Calculated properties

Crystal; Symmetry; measured; Theory; Conduction-band effective mass [m₀]
Tl3U2NpTe6; C2/m, monoclinic; -; r²SCAN+rVV10; 0.35
Y3BiO6; R-3, rhombohedral; -; r²SCAN; 4.60
NiF3; C2/m; -; r²SCAN+U+rVV10; 4.80
NaFeBr3; Ama2, orthorhombic; -; r²SCAN+U+rVV10; 23.00
AgSeF5; Cc, monoclinic; -; r²SCAN; 1.40
V4MoSe10; R3m, rhombohedral; -; r²SCAN+rVV10; 1.30
CdS; R3m, rhombohedral; CdS (P63mc): electron mass = 0.2 m_e (at Γ); r²SCAN+rVV10; 0.17
Bi4(P2S6)3; P21/c; -; r²SCAN+rVV10; 0.77
SrCuNi2F8; Cmmm, orthorhombic; -; r²SCAN+U; 30.00
Cu2ScO4; I41/a, tetragonal; -; r²SCAN; 1.90
MoP2O7; C2; -; r²SCAN+U; 4.50
Rb4RhO5; I4, tetragonal; -; r²SCAN; 26.00
BaCu2SiSeS3; P1, triclinic; -; r²SCAN; 0.42
RbMgH3; R-3m, rhombohedral; -; r²SCAN; 0.42
Cs2ZnRu(CN)6; Fm-3m, cubic; -; r²SCAN; 4.40
C20H24N6NiO4; P-1, triclinic; -; r²SCAN+rVV10; 12.00
Ba2SrMoO6; P21/c, monoclinic; -; r²SCAN; 1.00
K2HoScTe4; P2/m, monoclinic; -; r²SCAN+rVV10; 0.68
Cu2CdSnTe4; I-42m; -; r²SCAN+rVV10; 0.18
Am(IO3)3; P21/c, monoclinic; -; r²SCAN; 27.00
C9H8MnO6; P21, monoclinic; -; r²SCAN+rVV10; 6.80
Ba4PtO6; R-3c; -; r²SCAN; 2.20
ordered LiIn0.5Ga0.5S2; I-4, tetragonal; -; r²SCAN; 0.37
Rb2CuV2O4(PO4)2; P21/c, monoclinic; -; r²SCAN; 31.00